Simulation summary

Th2Se5 (thorium selenide) [Pbcn] by r2SCAN meta-GGA -> calculated band gap 1.04 eV
RbPmTe2 (rubidium promethium telluride) [R-3m] by HSE06 hybrid DFT (remark: 4f levels left out) -> calculated band gap 1.90 eV
Cs3AmF8 (cesium americium fluoride) [I4/mmm] by r2SCAN meta-GGA -> calculated band gap 0.96 eV
dicalcium stannate [Pbam] by GW (G0W0 from r²SCAN) -> calculated band gap 5.17 eV; vs measured: band gap 5.05 eV
intermetallic HfAuZn2 [Cmcm] by r2SCAN meta-GGA -> calculated band gap 0.00 eV
Ca4RuO6 (calcium ruthenium oxide) [R-3c] by HSE06 hybrid DFT -> calculated band gap 1.92 eV
TaV2Se6 [C2/m] by HSE06 hybrid DFT -> calculated band gap 0.00 eV
Cs2KDyCl6 (cesium potassium dysprosium chloride) [Fm-3m] by HSE06 hybrid DFT (remark: 4f levels left out) -> calculated band gap 6.62 eV
Co5Al [C2/m] by r2SCAN meta-GGA -> calculated band gap 0.00 eV
C14H22O4 [P21] by HSE06 hybrid DFT -> calculated band gap 7.25 eV
C34H18O20Sr5 [P-1] by HSE06 hybrid DFT -> calculated band gap 4.66 eV
TlBa2AcO5 [Cmc21] by HSE06 hybrid DFT -> calculated band gap 2.32 eV
Ag5Cl2F3 [C2/m] by HSE06 hybrid DFT -> calculated band gap 1.71 eV
Tl2Np2TiSe6 (thallium neptunium titanium selenide) [C2/m] by HSE06 hybrid DFT -> calculated band gap 0.59 eV
NaSbBr4 [C2] by HSE06 hybrid DFT -> calculated band gap 2.90 eV
intermetallic Au2AlSn [R-3m] by r2SCAN meta-GGA -> calculated band gap 0.00 eV
CsCaSbI6 [P312] by r²SCAN+rVV10 -> calculated band gap 2.73 eV
NaMnNpBr6 (sodium manganese neptunium bromide) [P-31c] by r²SCAN+U -> calculated band gap 2.84 eV
Cs2NaNpBr6 [Fm-3m] by HSE06 hybrid DFT -> calculated band gap 3.74 eV
K3PrTm2Se6 (potassium praseodymium thulium selenide) [C2/m] by HSE06 hybrid DFT (remark: 4f levels left out) -> calculated band gap 2.70 eV
BaInPbH (barium indium lead hydride) [P3m1] by HSE06 hybrid DFT -> calculated band gap 0.20 eV
SrAgSF [P4/nmm] by HSE06 hybrid DFT -> calculated band gap 2.32 eV
Li6NICl2 [C2/m] by HSE06 hybrid DFT -> calculated band gap 3.65 eV
Y4RhSnGe4 [C2/m] by r2SCAN meta-GGA -> calculated band gap 0.00 eV